Calculated properties

- V4C3 (vanadium carbide) in C2/m, No. 12: HSE06 N(E) within ~0.2 eV of E_F 0.396 states/eV per atom, modulus of rigidity (Hill average) 148.0 GPa, Young's modulus E in the Hill approximation 374.4 GPa, ν_VRH 0.265, polycrystalline longitudinal elastic wave velocity v_l 8.861 km s⁻¹, transverse elastic wave velocity in the polycrystal 5.012 km s⁻¹
- PtPd3Ge2Si2 in Amm2, No. 38: r2SCAN N(E) within ~0.2 eV of E_F 0.201 states/eV per atom